Calculated properties

We ran DFT-r2SCAN on Ba8Pd8O23 (P-1) and found that its decomposition energy (negative if stable) is 31 meV atom⁻¹ and its atomization energy per atom is 4.59 eV per atom.